SevenNet-0 (machine-learned potential) gives Bi4SeTe5 (Imm2) a volume of 34 A^3/atom.
DFT-LDA gives cubic TiV₃N₄ (Pm3̄m, cubic) a volume of 8 A^3/atom.
SG4 gives Ca4Cu6AlInSn8 (I-42m) a volume of 22 A^3/atom.
r2SCAN meta-GGA gives monoclinic Co₃Pt₂Cu₇ (P2/m, monoclinic) a volume of 12 A^3/atom.
r2SCAN+D3(BJ) gives Sn5S6 (C2/m) a volume of 26 A^3/atom.
vdW-DF2 predicts that hexagonal Pd2Ge (P-62m) has a volume of 17 A^3/atom.
PET-MAD-S 1.6 (machine-learned potential) gives HfZr4C4 (I4/m) a volume of 14 A^3/atom.
HSE06 hybrid DFT gives orthorhombic Y₄BSe₃ (Cmmm, orthorhombic) a volume of 23 A^3/atom.
rev-vdW-DF2 gives monoclinic Mg₄AlGa₃S₁₀ (Cm, monoclinic) a volume of 20 A^3/atom.
DFT-LDA predicts that hexagonal Ru₃Ga (P6₃/mmc, hexagonal) has a volume of 13 A^3/atom.
DFT (PBEsol) gives monoclinic ordered Hg₀.₆Zn₀.₄S (Cm, monoclinic) a volume of 23 A^3/atom.
r2SCAN meta-GGA predicts that Zr6CN3 (C2) has a volume of 15 A^3/atom.
HSE06 hybrid DFT gives orthorhombic Rb₂SSe₂ (Cmc2₁, orthorhombic) a volume of 35 A^3/atom.
r2SCAN meta-GGA predicts that orthorhombic NbCo (Pnma, orthorhombic) has a volume of 14 A^3/atom.
r2SCAN meta-GGA predicts that orthorhombic BaPd₂Al₅ (Immm, orthorhombic) has a volume of 20 A^3/atom.
DFT (PBEsol) gives hexagonal SrMgGa₄ (P6̄m2, hexagonal) a volume of 21 A^3/atom.